According to r²SCAN, B at the symmetric [1-100] tilt grain boundary with (11-24) boundary plane in hcp Ru (one solute atom per 0.65 nm²) (remark: not checked against measurements; the host has moments that may be an artifact) has a free-surface segregation energy, ΔE_seg^FS, relative to interstitial solute in bulk Ru, for the lowest-energy site on either fracture surface (negative = segregation favored) of -1.95 eV.
According to PBEsol, Zr5GaSn3 (P6_3/mcm, #193) (r2SCAN structure) has a ballistic conductance per unit area across the (0001) plane of 0.485 ×10¹⁵ S/m², a ballistic conductance per unit area across the (10-10) plane of 0.234 ×10¹⁵ S/m², a ballistic conductance per unit area across the (11-20) plane of 0.236 ×10¹⁵ S/m² and a ballistic conductance per unit area across the (10-11) plane of 0.421 ×10¹⁵ S/m².
According to r²SCAN, an O atom (bonded to 2 In and 1 Ga; 3.89 Å from the defect) at interstitial H (charge -1; as a hydroxyl; nearest metals In at 2.4 Å, Ga at 2.5 Å, In at 2.5 Å, In at 2.7 Å and Ga at 3.0 Å) in amorphous indium gallium oxide with an atomic In:Ga ratio of 1:1 (remark: such values missed their lab check; a learned potential made the glass; metals trap two of the electrons, and in HSE06 such forms are almost never as stable as charge +1; includes a lasting rearrangement of the glass) has a ¹⁷O quadrupolar coupling constant C_Q of 4.22 MHz and a η_Q of 0.80.
At the B2GP-PLYP-D3(BJ)//ωB97X-D3(BJ) level, the gas-phase dissociative ionization e⁻ + TiCp(OMe)3 → Ti(OMe)3⁺ + Cp + 2 e⁻ (remark: not checked against measurements) shows a 0 K thermochemical threshold energy of 9.62 eV.
At the HSE06 on r2SCAN geometries level, As solute atom at an O lattice site near the I2 SF on (0001) of zinc oxide (P6_3mc, #186) (charge -1) (remark: not checked against measurements) shows a dopant segregation energy at the site closest to the fault plane, taken from the side of the polar fault with the lower dopant energy, negative values meaning segregation is favored of -0.083 eV.
At the r²SCAN level, an O atom (bonded to 1 In and 2 Ga; to 1 In, 2 Ga and 1 Zn without the defect; 3.16 Å from the defect) at interstitial H (charge -1; as a hydroxyl; nearest metals Zn at 2.5 Å, Ga at 2.5 Å, In at 2.7 Å, In at 2.8 Å and Ga at 3.0 Å) in non-crystalline In–Ga–Zn oxide with [In]:[Ga]:[Zn] = 3:2:1 (remark: such values missed their lab check; a learned potential made the glass; metals trap two of the electrons, and in HSE06 such forms are almost never as stable as charge +1) shows a ¹⁷O quadrupolar coupling constant C_Q of 5.17 MHz and a η_Q of 0.30.
According to rev-vdW-DF2, the band of the bend of OH bonded to Hf and Zr (mixed with the Hf-O stretch of OH bonded to Hf and Zr; the 3rd highest in wavenumber of 3 such; one mode per cell) at the reacting site after the step O-H* + HfCl4 → O-HfCl3* + HCl on hydroxylated (-111) surface of monoclinic ZrO2 with 4.5 bridging OH groups per nm² (1.3 nm² cell) (remark: not checked against measurements; the product may have lower forms) has a per-cell infrared absorption intensity for light polarized normal to the surface of 8.5 km/mol.
At the transition-state theory on ωB97M-V//r2SCAN+rVV10 level, the reaction Si3H8(g) → Si2H5* + SiH3* (dissociative adsorption; Si2H5 goes to the Ge atom and SiH3 to the Si atom) at the two atoms of one dimer (bare Si and bare Ge) on otherwise H-covered Si(001)-2×1 (2.36 nm² cell) (remark: r2SCAN+rVV10 missed its lab check on barriers) shows a log₁₀ of the rate of crossing the barrier from the gas, per free site, in s⁻¹, at p = 1 Torr and T = 400 °C of 2.6, a log₁₀ of the rate of crossing the barrier from the gas, per free site, in s⁻¹, at p = 1 Torr and T = 600 °C of 2.1, a log₁₀ of the rate of crossing the barrier from the gas, per free site, in s⁻¹, at p = 1 Torr and T = 800 °C of 1.8, a log₁₀ of the rate of crossing the barrier from the gas, per free site, in s⁻¹, at p = 1 Torr and T = 1000 °C of 1.7, a log10 of the rate constant in s⁻¹ from the adsorbed state at 400 °C of 9.5 and a log10 of the rate constant in s⁻¹ from the adsorbed state at 600 °C of 10.2.
At the ωB97X-D3(BJ) level, gaseous NiCl⁻ (triplet, anion of: nickel monochloride) (remark: a ground state's spin is unsure) shows an energy of zero-point vibrations of 0.016 eV and a harmonic wave number ν̃_harm of 265 cm-1.
At the r2SCAN + spin-orbit coupling level, Pt2B (P6_3/mmc, #194) (r2SCAN structure) (remark: the lattice has imaginary phonons at 295 K in one or more functionals) shows a ballistic conductance per unit area across the (0001) plane of 0.605 ×10¹⁵ S/m², a ballistic conductance per unit area across the (10-10) plane of 0.802 ×10¹⁵ S/m², a ballistic conductance per unit area across the (11-20) plane of 0.836 ×10¹⁵ S/m² and a ballistic conductance per unit area across the (10-11) plane of 0.804 ×10¹⁵ S/m².
At the r2SCAN on r2SCAN+rVV10 geometries level, one NH3 molecule in a-C:H network whose H atomic fraction is 36% (represented by C96H54) (at one cell's bottleneck, in a ring of 21 C atoms, centred 1.25 Å from the nearest atom of the undisturbed glass, closest contact H to H 1.65 Å) (remark: not checked against measurements; the glass is a bond-switching model; for the intact gas, which may also react with the glass) shows an energy barrier for permeation from the gas phase to the highest saddle point on the most favourable path through the glass of 1.57 eV and a diffusion barrier (highest point on the lowest-barrier path through the glass, relative to the lowest-energy site) of 1.88 eV.
According to r2SCAN+rVV10, the reaction CoCp(CO)2 → Co(C5H5)(CO)* + CO* (dissociative adsorption) on adsorbate-free Ir(111) (1.02 nm² cell) (remark: not checked against measurements; other bonds change too) has an overall reaction energy, from the separated reactants to the product of -4.43 eV.